DFT results

Formula; System; Theory; Remark; Mean nearest-neighbour distance of beryllium [angstrom]; Minimum nearest-neighbour distance of Be [angstrom]; Maximum Be–ligand bond length [angstrom]; Distance of Be from the ideal lattice position [angstrom]; Average distance from the original host atom to its nearest neighbors before substitution [angstrom]
ZnO (P63mc) with Be on 1.39% of the Zn sites (5.9×10²⁰ cm⁻³); periodic array of neutral dopants, at the undoped r2SCAN lattice, site symmetry 3m; r2SCAN meta-GGA; not checked against measurements; 1.705; 1.694; 1.709; 0.02; 1.973